Simulation summary

Within LAK on r2SCAN geometries, a Zn atom (bonded to 4 O at 1.88 to 2.36 Å) in reduced-density amorphous InGaZnO4 (ρ = 5.24 g cm⁻³) (pristine structure from quench run 3) (remark: such values missed their lab check; a learned potential made the glass) is found to have an electric quadrupole interaction constant C_Q(⁶⁷Zn) of 33.9 MHz.